First-principles data

Mg3BN3 (space group P4/mmm) was studied in PET-OMat-S (machine-learned potential), where its formation energy from the elements equals -0.87 eV/atom.
MgSiPAs (space group I2_12_12_1) was studied in mBEEF, where its formation energy from the elements equals -0.47 eV/atom.
Within PBEsol, Pt3TiS6Te2 (space group P3m1) (remark: doubtful: it includes the strain energy of another functional's geometry) is found to have a formation energy from the elements of -0.23 eV/atom.
Cu3RhTi4 (space group P4mm) was studied in r²SCAN-L, where its formation energy from the elements equals -0.25 eV/atom.
SnGe4Pb (space group P3m1) was studied in LDA (remark: doubtful: it includes the strain energy of another functional's geometry), where its formation energy from the elements equals 0.14 eV/atom.
ScTiCu4SiAl (space group P4/mmm) was studied in PBEsol, where its formation energy from the elements equals -0.35 eV/atom.
Within HSE06, PtNiSi4 (space group R-3m) (remark: doubtful: it includes the strain energy of another functional's geometry) is found to have a formation energy from the elements of -0.39 eV/atom.
GaZnTaHf (space group I-4m2) was studied in PET-OMAD-S (machine-learned potential), where its formation energy from the elements equals -0.24 eV/atom.
RhNi2Sn (space group P4/mmm) was studied in PBEsol, where its formation energy from the elements equals -0.23 eV/atom.
Within r²SCAN+rVV10, PbIn4Ge3Te4 (space group Cm) is found to have a formation energy from the elements of -0.23 eV/atom.
Within r²SCAN, GaBP2 (space group Cm) is found to have a formation energy from the elements of -0.26 eV/atom.
Within r²SCAN+D3(BJ), ordered Ga0.5Al0.5Sb (space group I-42d) (remark: doubtful: it includes the strain energy of another functional's geometry) is found to have a formation energy from the elements of -0.23 eV/atom.
W2BaK2O8 (space group R-3m) was studied in PBEsol, where its formation energy from the elements equals -2.44 eV/atom.
Within OFR2, Ni2TaSi2 (space group I4/mmm) is found to have a formation energy from the elements of -0.49 eV/atom.
Within MS-B86bl, Mg4Au (space group I4/mmm) is found to have a formation energy from the elements of -0.27 eV/atom.
Within SCAN, RuIrSi2 (space group Pmn2_1) (remark: doubtful: it includes the strain energy of another functional's geometry) is found to have a formation energy from the elements of -0.71 eV/atom.
Ge4SnSe3Te2 (space group R3m) was studied in PBEsol, where its formation energy from the elements equals -0.22 eV/atom.
Within LDA, LuAsS2 (space group Cm) (remark: doubtful: it includes the strain energy of another functional's geometry) is found to have a formation energy from the elements of -1.31 eV/atom.
Within r²SCAN, Rb2Sb2STe3 (space group P1) is found to have a formation energy from the elements of -0.67 eV/atom.
Within r²SCAN, CsRbSe (space group P4/nmm) is found to have a formation energy from the elements of -1.19 eV/atom.
Zn3PbTe4 (space group R3m) was studied in HSE06, where its formation energy from the elements equals -0.50 eV/atom.
Sc6Mg2N (space group Fm-3m) was studied in HSE06 (remark: doubtful: it includes the strain energy of another functional's geometry), where its formation energy from the elements equals -0.49 eV/atom.
Within PBEsol, In2Sc2LaN5 (space group Imm2) is found to have a formation energy from the elements of -0.95 eV/atom.
Within rVV10, TaTlF6 (space group R-3m) is found to have a formation energy from the elements of -3.08 eV/atom.